DFT results

Compound & System & Method & Remark & E$_{ads}$ of the molecule (negative = bound) [eV] \\
\hline
methylated amorphous SiO2 (a model of SiOCH), with 2.8 Si-CH3 and 1.4 OH per nm² & bis(ethylcyclopentadienyl)ruthenium adsorbed on a full inhibitor layer of octylphosphonic acid (bound by OctPO3H2 + OH* → PC8H18O3* + H2O; 0.7 per nm²), 1.45 nm² cell & optB88-vdW//r2SCAN+rVV10 & not checked against measurements; one patch of a glass that a learned potential made; the slab may have a lower form & -1.20 \\
bare Ru(0001) & H2 adsorbed on a full inhibitor layer of HCOOH (bound by HCOOH → CHO2* + ½ H2; 7.6 per nm²), 1.57 nm² cell & r2SCAN+rVV10 & this method missed its lab check on layers' densities and losses & -0.40 \\
bare W(110) & tetrakis(tert-butoxo)hafnium adsorbed on a full inhibitor layer of butylphosphonic acid (bound by BuPO3H2 → PC4H10O3* + ½ H2; 5.4 per nm²), 1.48 nm² cell & r2SCAN+rVV10 & not checked against measurements & -0.87 \\
amorphous Si$_{3}$N$_{4}$ with surface densities of 4.3 NH$_{2}$ and 4.3 NH per nm² & Mo(CO)6 adsorbed on a full inhibitor layer of pivalic acid (bound by tBuCOOH + NH2* → C5H9O2* + NH3; 3.4 per nm²), lateral cell area: 1.16 nm² & optB88-vdW//r2SCAN+rVV10 & not checked against measurements; one patch of a glass that a learned potential made; the slab has a lower form & -0.50 \\